Simulation summary

Crystal; Symmetry; System; Functional; Remark; Highest Γ-point phonon frequency [cm^-1]
Ba2SnZrO6; P4/mmm; -; MACE-MPA-0 (machine-learned potential); without LO-TO splitting; 687
yttrium scandium aluminum oxide (Y2ScAlO6); P-6m2, No. 187; biaxially strained by +1% in the (0001) plane; DFT (PBEsol); without LO-TO splitting; 836